Compound, Symmetry, Case, Method, Remark, Theoretical band gap [eV]
GaZn2KTe4, I-42m, -, HSE06, -, 1.31
TaSmN2, Pnma, -, HSE06, 4f levels left out, 0.00
Nb2Ti2SrO6, P4/mmm, -, HSE06, -, 0.00
CaTeO3, P2_1, start: r²SCAN, GW (G0W0 from r2SCAN), -, 5.55
Bi2GeS4, R-3m, -, HSE06 with spin-orbit coupling, -, 0.74
V2ErNa3O8, P2_1/c, -, r2SCAN, 4f levels left out, 4.02
NbAgRb2Te4, Fddd, -, HSE06, -, 1.82
BaAg6F12, R-3m, -, HSE06, -, 0.23